When AlBe6Zn4Mg4CuTe16 (I-4, tetragonal) is calculated with DFT-HSE06, the calculated lowest direct bandgap is 2.59 eV.